crystal & symmetry & system & method & remark & result \\
\hline
ZrAl & Cmcm & Al vacancy & RPBE + dilute-defect thermodynamics with r²SCAN vibrations & the same calculation in r2SCAN missed its lab check on diffusion in compounds & log10 of the equilibrium concentration per lattice site at 400 °C (stoichiometric crystal) -14.0; log10 of the equilibrium concentration per lattice site at 400 °C (0.2 at.% excess Al) -17.1; log10 of the equilibrium concentration per lattice site at 400 °C (0.2 at.% excess Zr) -11.0 \\
methylated amorphous SiO2 (a model of SiOCH), with 2.8 Si-CH3 and 1.4 OH per nm² & - & full inhibitor layer of butyltrihydroxysilane (bound by Si(nBu)(OH)3 → SiC4H11O3* + H*, opening a bond of the surface), 1.45 nm² cell, 2.8 molecules per nm² & optB88-vdW//r²SCAN+rVV10 & r2SCAN+rVV10 missed its lab check on layers' densities and losses; one patch of a glass that a learned potential made; the slab may have a lower form & mean reaction energy per molecule -1.84 eV; reaction energy of putting back the most weakly held molecule -1.88 eV \\
Si$_{0.5}$Ge$_{0.5}$(100)-(2×1), with one Cl on each dimer atom & - & etch step (*Ge)(*Si)SiCl2 + H(g) → (*Ge)SiHCl2 + *Si• (H• breaking the Si-Si back bond; once the site has reacted with 1 Cl2), surface unit cell of 1.22 nm² & HSE06-D3(BJ)//r²SCAN+rVV10 & not checked against measurements; includes the strain of a crowded layer; one random arrangement of the alloy & reaction energy (from the separated reactants to the product, at the best site found) -2.06 eV \\
SrAs$_{3}$ & C2/m, No. 12 & structure relaxed with r2SCAN, axes chosen so that a > b > c & r²SCAN + Boltzmann transport with a constant mean free path & not checked against measurements; without dispersion, so weakly bound layers or chains may lie too far apart; its Fermi surface is small, so slight doping could change this greatly & transverse orbital magnetoresistance Δρ/ρ (averaged over three axes, with field times mean free path at 100 T nm) 7.2 %; transverse orbital magnetoresistance Δρ/ρ (averaged over three axes, with field times mean free path at 1000 T nm) 260 %; longitudinal orbital magnetoresistance Δρ/ρ (averaged over three axes, with field times mean free path at 100 T nm) 3.1 %; longitudinal orbital magnetoresistance Δρ/ρ (averaged over three axes, with field times mean free path at 1000 T nm) 30 % \\
SiO* → O* + Si* on Ni-terminated δ-Ni$_{2}$Si(100) (b < a < c setting) & - & - & r²SCAN+rVV10//rev-vdW-DF2 & the same calculation in rev-vdW-DF2 missed its lab check & activation barrier from the adsorbed reactant 0.75 eV; energy of the transition state relative to the gas-phase reactant -2.17 eV \\
a-In–Ga–Zn–O with cation ratio In:Ga:Zn = 5:1:6 & - & O atom (bonded to 2 In and 2 Zn; 3.58 Å from the defect) at an O vacancy holding one H (charge +1; as H on metal; the missing O was bonded to 2 In and 2 Zn; nearest metals Zn at 1.9 Å, In at 2.0 Å, In at 2.2 Å, Zn at 2.4 Å and Zn at 3.0 Å) & LAK on r²SCAN geometries & such values missed their lab check; a learned potential made the glass & quadrupole coupling C_Q of ¹⁷O 2.12 MHz \\
ZnO & - & Vac$_{Zn}$ defect, μ$_{tot}$(q = 0) = 2 μB, μ$_{tot}$(q = -1) = 1 μB & HSE06 & the carrier changes its orbital on the way; such barriers missed their lab check, and real ones can be far lower & Marcus capture barrier (electron capture at charge 0) 0.53 eV; Marcus capture barrier (hole capture at charge -1) 0.01 eV \\
CH3NH2 adsorbed on Ru(10-11) & - & - & detailed balance with unit sticking on optB88-vdW//rev-vdW-DF2 & the same calculation in rev-vdW-DF2 missed its lab check on binding energies & log10 of the desorption rate constant in s⁻¹ (200 °C) 2.0; log10 of the desorption rate constant in s⁻¹ (300 °C) 4.4; log10 of the desorption rate constant in s⁻¹ (400 °C) 6.1 \\
gaseous Y(SH)3 & - & - & PBE0-D3(BJ) & - & Y-S distance (centre to ligand) 2.544 Å; intrinsic atomic orbital charge on the central Y 1.18 e; Bader charge on the central Y 2.02 e \\
CNH on the (111) surface of nickel & - & - & rev-vdW-DF2 & this method missed its lab check & formation energy (against CH4(g), NH3(g) and H2(g)) 1.59 eV \\
non-crystalline Si$_{4}$O$_{5}$N$_{2}$ & - & one CH4 molecule, lowest-energy interstitial site of one cell, centre 2.63 Å from the nearest pristine host atom, shortest contact with the host H···O 2.17 Å & PBE0-D3(BJ) on r²SCAN+rVV10 geometries & not checked against measurements; a learned potential made the glass & solution energy (from the free gas, negative if bound) 0.08 eV \\
LaPdAs & P6$_{3}$/mmc, No. 194 & geometry optimized at the r²SCAN level & HSE06 & its Fermi surface is small, so slight doping could change this greatly & mean Fermi velocity 4.32 ×10⁵ m/s \\
ZnSe & F$\bar{4}$3m, No. 216 & antiphase boundary with (110) as its boundary plane, after in-plane rigid-body translation from the ideal structure, 3% tensile strain normal to the plane, including work against the constant stress, fault spacing 31 Å & r2SCAN & not checked against measurements & calculated band gap narrowing 1.002 eV; valence band edge relative to the perfect crystal's 0.605 eV; conduction band edge relative to the perfect crystal's -0.397 eV \\
PF$_{3}$ adsorbed on the Al-terminated RuAl(100) surface & - & - & r²SCAN+rVV10//rev-vdW-DF2 & the same calculation in rev-vdW-DF2 missed its lab check on binding energies; an adsorbate has partly split; some starts fell apart, so it may be short-lived & harmonic free energy of adsorption at 10 Pa (200 °C) -0.47 eV; harmonic free energy of adsorption at 10 Pa (300 °C) -0.24 eV; harmonic free energy of adsorption at 10 Pa (400 °C) -0.01 eV \\
Sn_Ge in free-standing puckered monolayer GeS & - & - & r²SCAN+rVV10 & not checked against measurements & formation energy when neutral (from α-Sn and diamond-structure Ge) -0.39 eV \\
low-density amorphous structure of InGaZnO$_{4}$ at 5.53 grams per cubic centimetre & - & O atom (bonded to 2 In and 1 Zn; to 3 In and 1 Zn without the defect; 3.77 Å from the defect) at an O vacancy (charge 0; the missing O was bonded to 2 In and 1 Ga; nearest metals In at 1.9 Å, In at 2.0 Å, Ga at 2.9 Å, Zn at 3.9 Å and Zn at 4.0 Å) & r2SCAN & not checked against measurements; a learned potential made the glass; with the core hole its sign may differ & initial-state O 1s binding-energy shift (relative to its element's mean in the defect-free film) -0.43 eV; initial-state O 1s binding-energy shift (relative to the same atom without the defect) -0.16 eV \\
CHCHC* → CHC* + CH* on Co/Si-terminated CoSi(100) & - & - & RPBE//rev-vdW-DF2 & not checked against measurements & reaction energy (each species adsorbed separately) 0.78 eV \\
gas-phase dissociative ionization e⁻ + SiMe2(vinyl) → SiMe(vinyl)⁺ + CH3 + 2 e⁻ & - & - & CCSD(T)//ωB97X-D3(BJ) & not checked against measurements & thermochemical threshold energy at 0 K 10.39 eV \\
gaseous CdH⁺ & - & singlet, cation of: cadmium monohydride & ωB97X-D3(BJ) & - & Hirshfeld charge on the Cd atom 0.97 e; Hirshfeld charge on the H atom 0.03 e \\
Rh & Fm-3m & free-standing 0.64 nm diameter [100] nanowire, 9 atoms per repeat, 300 K, current along the wire & RPBE on rescaled r²SCAN geometries & not checked against measurements; functionals differ widely on its moments & ballistic conductance 3.65 G₀; ballistic conductance per cross-sectional area 0.847 ×10¹⁵ S/m²; ratio to the bulk's ballistic conductance per area 0.364; ratio to the bulk's conductivity (at the same constant relaxation time) 0.0990; share of the ballistic conductance in the majority spin channel 40 % \\
surface reaction AlH(CH$_{3}$)$_{2}$* + Ti(CH$_{3}$)Cl$_{3}$* → AlH(CH$_{3}$)$_{2}$Cl* + Ti(CH$_{3}$)Cl$_{2}$* on the Al-terminated γ-TiAl(110) surface & - & - & RPBE//rev-vdW-DF2 & this method puts whole depositions too far uphill; a bond is so stretched that an adsorbate may be little more than its pieces; may include the slab's own magnetism & reaction energy (each species adsorbed separately) 0.29 eV \\
H-terminated Si(110) (apart from the reaction site) & - & band of the umbrella of SiH3 bonded to Ge (2 modes per cell) at the reacting site after the step Si2H6(g) → SiH3* + SiH3* (at two bonded surface atoms (bare Ge and bare Ge)), 1.3 nm² supercell & rev-vdW-DF2 & the product may have lower forms & harmonic wavenumber (intensity-weighted mean) 829 cm-1 \\
clean (001) surface of silicon with 2×1 periodicity & - & reaction As (second layer) + Si (top layer) → As (top layer) + Si (second layer) (direct exchange between the top two layers; the two bonded atoms swap places directly, with no adatom or vacancy to help), surface cell area 2.36 nm² & r²SCAN+rVV10 & not checked against measurements; a bare dimer is flat rather than buckled in some state & reaction energy -1.00 eV \\
h-BN & P63/mmc & vacancy of N, at the measured lattice, charge 0, spin 1/2, about Cs symmetry, nucleus: N with 3 B at 1.44 to 1.46 Å, 1.44 Å from the atom with the most spin, mean of 2 alike & PBEsol on HSE06 geometries & - & isotropic ¹⁴N hyperfine coupling a 3.45 MHz; axial ¹⁴N hyperfine coupling b (A∥ = a + 2b) 0.67 MHz; quadrupole coupling eQVzz/h of ¹⁴N 0.53 MHz; net spin on the atom (in its Voronoi cell) 0.010 electrons \\
Ti adatom on free-standing monolayer 2H-WTe$_{2}$ & - & - & HSE06 & such values missed their lab check & transition level above valence band (+2/+1) -0.13 eV; transition level below conduction band (+2/+1) 1.66 eV; transition level relative to the vacuum level (+2/+1) -5.13 eV \\
Pb$_{2}$ZrTiO$_{6}$ & R3m, No. 160 & As$_{i}$ defect & HSE06 & the guest may have taken a host atom's site & distance from the As atom to its nearest neighbour, Ti (charge -3) 2.45 Å \\
NbC & Fm$\bar{3}$m, No. 225 & ruthenium diffusion by exchange with a vacancy, replacing niobium, with a niobium-site vacancy as its partner & r2SCAN & not checked against measurements & solute-vacancy binding energy (positive if they attract) 0.23 eV \\
a-In–Ga–Zn–O with cation ratio In:Ga:Zn = 3:2:1 & - & In atom (neighbours O at 2.06, 2.07, 2.10 and 2.15 Å; H at 1.87 Å; nearest metal In at 3.32 Å; 1.87 Å from the defect) at an O vacancy holding one H (charge -1; as H on metal; the missing O was bonded to 3 In and 1 Ga; nearest metals Ga at 1.6 Å, In at 1.7 Å, In at 2.3 Å, In at 2.5 Å and Ga at 3.7 Å) & LAK on r²SCAN geometries & such values missed their lab check, which had only other elements; a learned potential made the glass; it may ionize in a larger cell; metals trap two of the electrons, and in HSE06 such forms are almost never as stable as charge +1 & quadrupole coupling C_Q of ¹¹⁵In 111 MHz; field-gradient asymmetry η 0.73 \\
O-deficient, Sr-doped monoclinic HfO$_{2}$ (P21/c), 3.12% of cation sites holding Sr and 1.56% of O sites empty for charge neutrality & - & Hf$_{31}$SrO$_{63}$ SQS supercell, one configuration, matched to the polar phase's (111) plane at -1% biaxial strain, own lowest-energy orientation & r²SCAN+rVV10 & the monoclinic phase is strongly distorted & volume per cation site 34.71 Å³; mean in-plane stress (positive if tensile) -0.6 GPa \\
AlCl3 adsorbed on fluorinated monoclinic ZrO2(001) with 7.5 bridging F per nm² & - & coverage 0.93 per nm², intact & RPBE-D3//r²SCAN+rVV10 & not checked against measurements & adsorption energy (against half a free Al2Cl6 molecule) -1.09 eV \\
Dy2O3 & Ia-3 & interstitial B & DD-RSH-CAM & a lower state may be missing; this method missed its lab check on levels & emission width at 300 K (hole capture at charge +2) 0.61 eV \\
wurtzite AlN with Ti on 8.33% of the cation sites and C on 8.33% of the anion sites & - & stress-free, one quasi-random Al44Ti4C4N44 cell, single domain & LDA & not checked against measurements & elastic constant C11 374 GPa; elastic constant C12 149 GPa; elastic constant C13 123 GPa; elastic constant C33 314 GPa; elastic constant C44 111 GPa \\